First-principles data

We ran isotropic Eliashberg theory in PBEsol on IrSiTi (space group #62) and found that its isotropic Eliashberg T_c is 5.4 K.